When InAlPSb in R3m (-1.2% uniaxial strain along [1-100]) is calculated with MACE-MPA-0 (machine-learned potential) (remark: without LO-TO splitting), the highest zone-center phonon is 406 cm-1.
We ran DFT-r2SCAN on Ag3 Te4 V1 in P-43m, cubic (remark: without LO-TO splitting) and found that its highest zone-center phonon is 259 cm-1.
When HgGa4P4Se in R3m (+1.5% biaxial strain in the (0001) plane, other dimensions held) is calculated with PET-MAD-S 1.6 (machine-learned potential) (remark: without LO-TO splitting), the highest zone-center phonon is 367 cm-1.
When CdAl4As4S in R3m (-0.75% biaxial strain in the (0001) plane) is calculated with DFT-r2SCAN (remark: without LO-TO splitting), the highest zone-center phonon is 461 cm-1.